tetragonal HfW₃ (P4/mmm, No. 123) was studied in PET-OMAD-S (machine-learned potential), where its volume equals 17 Å³/atom.
Within DFT-r2SCAN, orthorhombic CoIrMnSn (Pmmm, No. 47) (remark: doubtful: it relaxed to a cell whose proportions differ from the given one's by over 8%) is found to have a lowest optical phonon at the zone centre (negative if imaginary) of 93.04 cm⁻¹.
tetragonal AgGaPt₂ (P4/mmm, No. 123) was studied in WC, where its formation energy equals -0.4 eV/atom.
Within DFT-PBEsol, ZrMo2O8 (Pmn21) (+1% uniaxial strain along [010]) (remark: without LO-TO splitting) is found to have a highest zone-center phonon of 998 cm-1.
Al8P5Sb3 (Pm) was studied in DFT-PBEsol, where its longitudinal speed of sound in a polycrystal equals 6.028 km/s, its transverse speed of sound in a polycrystal equals 3.309 km/s and its elastic Debye temperature equals 384.3 K.
rhombohedral C₃TiZr₅ (R3, No. 146) (on the lattice of TiTa5C3) was studied in DFT-PBEsol, where its resistivity from phonons at 300 K (in the basal plane) equals 47.15 μΩ cm, its resistivity from phonons at 300 K (along c) equals 44.86 μΩ cm, its electron-phonon coupling constant λ equals 0.399 and its electrons' mean free path at 300 K equals 3.325 nm.
Ta4NbN5 (P-6m2) was studied in DFT (LDA), where its computed band gap equals 0.0 eV.
Within DFT-r2SCAN, rhombohedral CdHg₄S₂Se₃ (R3m, No. 160) is found to have a computed band gap of 0.0 eV.
Within HISS, tetragonal AlBa₄Mg (P4/mmm, No. 123) is found to have a volume of 48 Å³/atom.
tetragonal CuGa₂LiSe₄ (I4̄2m, No. 121) was studied in WC, where its formation energy equals -0.7 eV/atom.
Within revTPSS, rhombohedral Al₄CuIr (R3̄m, No. 166) is found to have a formation energy of -0.4 eV/atom.
rhombohedral Al₃Sc₂Zn (R3̄m, No. 166) was studied in DFT (LDA) (remark: without LO-TO splitting), where its highest zone-center phonon equals 465 cm-1.
tetragonal Fr₂H₄Zn (I4/mmm, No. 139) was studied in DFT-PBEsol, where its lowest optical phonon at the zone centre (negative if imaginary) equals -415.8 cm⁻¹, its mean electronic relative permittivity equals 5.524 and its long-wavelength refractive index (mean over directions) equals 2.350.
orthorhombic Al₆HfOs₃Ti₂ (Imm2, No. 44) was studied in LAK (remark: doubtful: it includes the strain energy of another functional's geometry), where its formation energy equals -0.6 eV/atom.
Within DFT-HSE06, tetragonal As₄Ga₅N (I4̄m2, No. 119) is found to have a computed band gap of 0.7 eV.
Cs3TeO4Cl (P-43m) was studied in DFT-r2SCAN, where its volume equals 30 Å³/atom.